GGA-PBEsol predicts that a gold-on-platinum substitution (site 3 of 3) in NbPt5V4 [No. 123] (10% Au) has a DOS near E_F (about ±0.4 eV) of 0.839 states/eV per atom.
GGA-PBEsol predicts that a neutral missing sulfur atom (next to 1 Sn and 2 Zr) in MoS8SnZr2 [No. 12] (24-atom cell) has a DOS near E_F (about ±0.4 eV) of 0.368 states/eV per atom.